DFT results

Q: What does rev-vdW-DF2 give for the reaction W(cyclo[CCHCHCHCHCH])(C6H6)* → W(C6H6)* + cyclo[CCHCHCHCHCH]* on W(110)?
A: The W-C bond length in the transition state (breaking bond) is 3.14 Å, the absolute value of the transition-state imaginary frequency, frozen slab is 48 cm-1, the transition-state net Bader charge of the adsorbate is -1.05 e and the E_ZPE(TS) − E_ZPE(IS) is 0.06 eV.